Simulation summary

DFT (r2SCAN) gives BaPt2Ga2 (Fddd) a C_abs/V of a small sphere in water (400–700 nm) of 21 μm²/μm³ and a C_abs/V of a small sphere in water (700–1350 nm) of 6.2 μm²/μm³.

DFT (r2SCAN) gives triclinic Li4PdP2S8 (P-1) a shortest P–S bond length of 2.01 Å, a shortest Pd–S bond length of 2.34 Å and a shortest Li–S bond length of 2.50 Å.

DFT (r2SCAN) gives hexagonal Ti5NbGa3 (P63/mcm) a Js of 0.12 T and a DOS spin polarization at EF of 18 %.

DFT (r2SCAN) predicts that rhombohedral BaMg4In2 (R-3m) (remark: metallic, and in good metals electrons carry most of the heat) has a B/G of 1.96, a longitudinal wave velocity of 3.88 km s⁻¹, a shear wave velocity of 2.14 km s⁻¹, an average speed of sound of 2.39 km s⁻¹, a Debye temperature TD of 233 K and a lower limit of lattice thermal conductivity of 0.49 W m-1 K-1.

DFT (r2SCAN) predicts that YZnSbO (P4/nmm) has an in-plane (ab) hole effective mass of 0.23 m₀ and an effective mass of holes in the c direction of 2.3 m₀.

r²SCAN+U+rVV10 shifted to the HSE06 gap gives MoF4 (Fmmm) a long-wavelength index of refraction of 1.73, a high-frequency dielectric constant of 3.01, an index of refraction at 589 nm of 1.78, a long-wavelength Δn of 0.197, a birefringence Δn at 589 nm of 0.199 and a direct optical absorption onset E_onset at 1 μm⁻¹ of 3.36 eV.

r²SCAN+rVV10 shifted to the HSE06 gap predicts that CsLiZrCl6 (P-31c) has a long-wavelength index of refraction of 1.70, a high-frequency dielectric constant of 2.88, an index of refraction at 589 nm of 1.73, a long-wavelength Δn of 0.005, a birefringence Δn at 589 nm of 0.004 and an Abbe number of 29.

r²SCAN+rVV10 gives rhombohedral Y8Sn3SbTe4 (R-3m) a ρ × λ (worst axis) of 47.2 ×10⁻¹⁶ Ω m².

hybrid DFT (HSE06) gives Cd5SeS4 (R3m) a calculated band gap Eg of 1.71 eV.

DFT (r2SCAN) predicts that RhCuGa2 (Cmme) has an absorptive part of the interband relative permittivity at 0.5 eV of 8.1, an absorptive part of the interband relative permittivity at 0.75 eV of 17, an absorptive part of the interband relative permittivity at 1 eV of 22, an absorptive part of the interband relative permittivity at 1.25 eV of 31, an absorptive part of the interband relative permittivity at 1.5 eV of 33 and an absorptive part of the interband relative permittivity at 2 eV of 27.

DFT (r2SCAN) predicts that monoclinic Sr2Mg2Au (C2/c) has a K0 of 29 GPa.

DFT (r2SCAN) predicts that tetragonal Nb3Mo2Rh (P4/mmm) has an elastic constant C11 of 379 GPa, an elastic constant C12 of 169 GPa, an elastic constant C13 of 135 GPa, an elastic constant C33 of 394 GPa, an elastic constant C44 of 42.5 GPa and an elastic constant C66 of 57.7 GPa.

DFT (r2SCAN) gives orthorhombic CsCaPdF6 (Imma) a net spin moment of 0.00 Bohr magnetons per atom.

DFT (r2SCAN) predicts that rhombohedral Mg3MnCo8 (R3m) has a ρ × λ (worst axis) of 12.5 ×10⁻¹⁶ Ω m² and a spin polarization of the current of 63 %.

DFT (r2SCAN) gives cubic HfMnZn4 (F-43m) a Vzz at the Hf nucleus of 3.18 ×10²¹ V/m², an asymmetry parameter η of the Hf EFG tensor of 0.00, an abs(CQ) for Hf of 259 MHz, a highest nuclear quadrupole resonance frequency of hafnium of 55.5 MHz, a Vzz at the Mn nucleus of 1.76 ×10²¹ V/m² and an asymmetry parameter η of the Mn EFG tensor of 0.00.

r²SCAN+rVV10 gives MnGeSe3 (P21/m) an average Bader volume per Mn atom of 10.9 Å3, an average Bader volume per Ge atom of 15.9 Å3 and an average Bader volume per Se atom of 27.3 Å3.